Simulation summary

InGaZnO₄ in a low-density amorphous state at 5.53 g/cm³, O atom (bonded to 1 In, 1 Ga and 2 Zn; 3.02 Å from the defect) at interstitial H (charge -1; as H on metal; nearest metals Zn at 1.8 Å, In at 1.9 Å, Zn at 2.5 Å, Ga at 2.8 Å and In at 3.1 Å)
functional: LAK on r²SCAN geometries
remark: such values missed their lab check; a learned potential made the glass; usually not the lowest form at this charge
¹⁷O quadrupole coupling C_Q (eQV_zz/h): -2.12 MHz